r²SCAN with HSE06 band edges predicts that Ir on Mg's site in rutile MgF2 (P42/mnm) (remark: spin-orbit coupling matters here, and is left out; less sure for a partly filled d or f shell; the host's gap may be too narrow) has a transition level above valence band (+1/0) of 5.63 eV, a transition level below conduction band (+1/0) of 3.84 eV, a transition level above valence band (0/-1) of 7.50 eV, a transition level below conduction band (0/-1) of 1.97 eV, a transition level above valence band (-1/-2) of 8.59 eV and a transition level below conduction band (-1/-2) of 0.88 eV.
r²SCAN with HSE06 band edges gives the Ba_Si defect in HfSiO4 (I4_1/amd, no. 141) (remark: the host's gap may be too narrow; the carriers probably lie mostly on the host's atoms) a transition level above valence band (+1/0) of 1.58 eV and a transition level below conduction band (+1/0) of 5.67 eV.
PBEsol on r²SCAN geometries gives an extra Y atom in organosilicate glass (SiCOH) with CH2 as a quarter of its bridges (mean over cells' lowest sites) (remark: not checked against measurements; the glass is a bond-switching model) a transition level above valence band (+3/+1) of 1.14 eV and a transition level above valence band (+1/0) of 3.79 eV.
HISS predicts that the (F_i + H_i) complex in cubic In2O3 (spin magnetic moments of 1 and 0 μB in charge states +1 and 0, respectively) (remark: the host itself traps this carrier about as well; this method missed its lab check) has a transition level above valence band (+1/0) of 0.66 eV and a transition level below conduction band (+1/0) of 2.89 eV.
r²SCAN with HSE06 band edges predicts that the As_O defect in tetragonal BaTiO3 (P4mm, no. 99) (at the 1b Wyckoff position with 2 Ti nearest neighbours, average distance 2.05 Å) (remark: the perfect host is probably unstable at 0 K; an unsure finite-size correction; the host's gap is unsure; this method missed its lab check) has a transition level above valence band (+7/+5) of 0.95 eV and a transition level below conduction band (+7/+5) of 2.36 eV.
rev-vdW-DF2 predicts that Pt adatom on a freestanding 1T-phase ZrS2 monolayer (remark: at one charge the adatom has sunk in, nearly as a split interstitial; such values missed their lab check) has a transition level above valence band (+2/0) of -0.14 eV, a transition level below conduction band (+2/0) of 1.28 eV and a transition level relative to the vacuum level (+2/0) of -6.74 eV.
DD-RSH-CAM predicts that the Fe_i defect in CuAu-I GaAlAs2 (ordered alloy) (remark: a lower state may be missing; a less sure level; less sure for a partly filled d or f shell; this method missed its lab check) has a transition level above valence band (+2/+1) of 0.91 eV and a transition level below conduction band (+2/+1) of 1.11 eV.
HISS gives the C_Al defect in wurtzite AlN (P6_3mc, no. 186) (spin magnetic moments of 1 and 0 μB in charge states +2 and +1, respectively) (remark: this method missed its lab check) a transition level above valence band (+2/+1) of 0.94 eV and a transition level below conduction band (+2/+1) of 5.67 eV.